r2SCAN predicts that the asymmetric 33.6° grain boundary (-2 -13 5)/(-3 -3 2) (Σ33) in bcc W (remark: not checked against measurements) has a grain boundary energy per unit area of 2.71 J/m².